DFT results

r²SCAN + SOC run on Ge1 Mn1 Ta4 (P4/mcc) finished: MAE/V = -5.36 MJ/m³, magnetic anisotropy energy (MAE) = -3.3 meV per magnetic atom
DFT-HSE06 run on PdRhGeO6 (P42nm) finished: computed min. direct gap = 1.56 eV
r²SCAN+U shifted to the HSE06 gap run on h-LuFeO3 (P63cm) finished: n(E ⊥ c) at 589 nm = 2.17, refractive index along the c axis at 589 nm = 2.23
DFT-r2SCAN run on Al1 Si1 Zr2 (Amm2) finished: V/N = 19 Å³ per atom
DFT-r2SCAN run on Cr1 Nb1 Ru1 V1 (P4mm) finished: volume-normalized absorption cross section of a small nanosphere in water (400–700 nm) = 7.8 μm²/μm³, volume-normalized absorption cross section of a small nanosphere in water (700–1350 nm) = 3.5 μm²/μm³
DFT-r2SCAN run on Ir1 Ru1 Sc1 Ti1 (F-43m) finished: E_f = -0.9 eV atom⁻¹
DFT-r2SCAN run on AgCrSnSe3 (Cmcm) finished: ΔE_hull = 56 meV per atom, atomization energy per atom = 3.36 eV atom⁻¹, crystallographic density Dx = 6.03 g/cm^3, formation energy per atom including spin-orbit coupling = -0.486 eV atom⁻¹
DFT-r2SCAN run on Y2Cu3AuAl4 (P-4m2) finished: V/N = 18 Å³ per atom